DFT results

| compound | space group | system | functional | remark | γ_surf [J/m²] | lab value |
|---|---|---|---|---|---|---|
| InGaB2As4 (0 1 0) | P1, #1 | film 7.4 angstroms in thickness | DFT-HSE06 | - | 0.55 | - |
| LaNiCuGa | R3m | (11-20) surface, 10.5 Å film | PET-OMat-S (machine-learned potential) | - | 1.12 | - |
| MgCdZn2O4 (1 0 0) | I-4m2, #119 | film 4.4 angstroms in thickness | MACE-MPA-0 (machine-learned potential) | - | 0.49 | - |
| Ga3Al2As2Sb3 (1 0 0) | I-4m2, #119 | film 8.4 angstroms in thickness | DFT-PBEsol | doubtful: the cells may differ in a second way, such as a distortion that only some of them made, so their differences needn't come from the stated change | 0.61 | - |
| Pd3Au | I4/mmm | (100) surface, 3.9 Å film | DFT-HSE06 | doubtful: it includes the strain energy of another functional's geometry | 1.39 | - |
| rock salt TaC (0 0 1) | Fm-3m, #225 | film 6.7 angstroms in thickness | DFT (LDA) | doubtful: it includes the strain energy of another functional's geometry | 2.02 | TaC (phase not stated): mean surface energy = 1.29 J/m² (1373 K) |
| Fe2Co3Pd3 (11-20) | P3m1, #156 | film 6.6 angstroms in thickness | SevenNet-0 (machine-learned potential) | - | 1.52 | - |
| Rb2ZnGe (0 1 0) | Cmcm, #63 | film 15.7 angstroms in thickness | DFT-r2SCAN | - | 0.45 | - |
| Ba2Mg2ScBi4 (0 0 1) | C2/m, #12 | film 14.4 angstroms in thickness | DFT-PBEsol | - | 0.43 | - |
| Pd3Se2 (1 0 0) | Cmcm, #63 | film 3.6 angstroms in thickness | SOGGA | doubtful: it includes the strain energy of another functional's geometry | 0.42 | - |
| double perovskite Ba2YMoO6 (1 1 0) | - | film 8.8 angstroms in thickness | BEEF-vdW | doubtful: it includes the strain energy of another functional's geometry | 1.24 | - |
| Hf3Zr2C2N3 (1 1 0) | I4mm, #107 | film 9.1 angstroms in thickness | r2SCAN+SOC | doubtful: it includes the strain energy of another functional's geometry | 1.63 | - |
| ZrPtZn2 (1 1 0) | F-43m, #216 | film 6.7 angstroms in thickness | DFT-HSE06 | doubtful: it includes the strain energy of another functional's geometry | 1.51 | - |
| BaMg2As2 | I4/mmm | (100) surface, 8.6 Å film | PET-OMat-S (machine-learned potential) | - | 0.73 | - |
| NiCu4Al2 (11-20) | R3m, #160 | film 5.3 angstroms in thickness | EAM (force field) | - | 1.56 | - |
| In3NSb2 | I-4m2 | (100) surface, 8.4 Å film | r2SCAN+D3(BJ)-ATM | - | 0.40 | - |